Task: estimate the DD-PBE0 result for Si self-diffusion along the Σ5 (310)[001] symmetric tilt grain boundary in diamond-cubic Si (defect charge 0) (remark: not checked against measurements; a lower path may exist).
Answer: v_Si migration energy, [1-30] direction 1.57 eV, Si self-interstitial migration energy along [001] 0.62 eV and Si self-interstitial migration energy along [1-30] 0.42 eV